the titanium gold boride Ti₂AuB₂ (Cmmm) was studied in r2SCAN+SOC, where its ΔE_f equals -0.82 eV per atom. ordered Ga₀.₅Al₀.₅As (C2/m) was studied in PET-OMat-S+D3(BJ) (machine-learned potential), where its ΔE_f equals -0.16 eV per atom. intermetallic InAl₂Sn (Fm3̄m) was studied in PET-OMAD-S (machine-learned potential), where its ΔE_f equals 0.18 eV per atom. Within DFT (PBEsol), Sn₂Pb₄SiO₈ (I4̄m2) is found to have a ΔE_f of -1.53 eV per atom. intermetallic ZrTaRu₂ (P4/mmm) was studied in DFT (PBEsol), where its ΔE_f equals -0.46 eV per atom. Within DFT (PBEsol), intermetallic Y₂Ag₃ (I4/mmm) is found to have a ΔE_f of -0.33 eV per atom. Within r2SCAN meta-GGA, the titanium tantalum vanadium nitride TiTa₃V₂N₆ (R32) is found to have a ΔE_f of -1.33 eV per atom. Within OFR2, intermetallic MgYPdAu (F4̄3m) is found to have a ΔE_f of -0.75 eV per atom. In4Ga3Sb2As5 (R3m) was studied in DFT-LDA (remark: doubtful: it includes the strain energy of another functional's geometry), where its ΔE_f equals -0.19 eV per atom. Within optB88-vdW, InGa3NP2As (Pmm2) (remark: doubtful: it includes the strain energy of another functional's geometry) is found to have a ΔE_f of -0.28 eV per atom. the strontium yttrium silver selenide SrYAgSe₃ (C2/m) was studied in WC (remark: doubtful: it includes the strain energy of another functional's geometry), where its ΔE_f equals -1.62 eV per atom. Within HSE06 hybrid DFT, CaSn2Sb (P4/mmm) is found to have a ΔE_f of -0.36 eV per atom.